Calculated properties

α-cristobalite SiO2(101) with 4.9 single silanols per nm², etch step (*CH2)2(*O)SiF + H(g) → (*CH2)(*O)SiF• + *CH3 (H• breaking the Si-C back bond, from the C side; CH2 in place of two of the site's O neighbours), 1.63 nm² cell; RPBE//r2SCAN+rVV10 (remark: r2SCAN+rVV10 missed its lab check on barriers; semilocal DFT tends to lower or remove radicals' barriers); activation barrier (from the adsorbed state) 1.14 eV; transition-state energy (relative to the separated reactants) 1.22 eV; overall barrier (largest rise from any state to a later one) 1.22 eV
hydrogen-terminated Si(111) surface, reaction SiHCl(g) + H* → SiH2Cl* (insertion in a surface bond) at a surface Si atom, A$_{cell}$ = 1.15 nm²; HSE06-D3(BJ)//r2SCAN+rVV10 with a ωB97M-V cluster correction (remark: not checked against measurements); activation barrier (from the adsorbed state) 0.08 eV; transition-state energy (relative to the separated reactants) -0.46 eV; reverse barrier 1.88 eV